First-principles data

Compound, Case, Theory, Remark, Result
polar Pca2₁ HfO2 containing Mg on 3.12% of cation sites together with compensating O-site vacancies on 1.56% of O sites, "Hf31MgO63 SQS supercell, one configuration, matched to the polar phase's (001) plane at 0% biaxial strain, own lowest-energy orientation", DFT (PBEsol), not checked against measurements, theoretical bandgap energy (counting any defect levels) 3.77 eV
"AlN:Mg,Sn (4.17 and 4.17 cat%, respectively), layered hexagonal structure with the layers fixed flat", "fully relaxed Al44Mg2Sn2N48 supercell, one special quasi-random structure", DFT-LDA, the same calculation in HSE06 missed its lab check, theoretical bandgap energy (counting any defect levels) 2.82 eV
Mg-doped anatase TiO2 with 1 Mg on the Ti sublattice and 2 H at interstitial sites per 16 f.u., "relaxed to zero stress, lowest-energy configuration sampled, SG P1", DD-PBE0 on r2SCAN+rVV10 geometries, not checked against measurements, theoretical bandgap energy 3.58 eV
"layered hexagonal Al0.67Sc0.33N doped with 33.3 cat% Ga, held flat", "fully relaxed Sc16Al16Ga16N48 supercell, one special quasi-random structure", HSE06 on r2SCAN+rVV10 geometries, this method missed its lab check, theoretical bandgap energy (counting any defect levels) 2.97 eV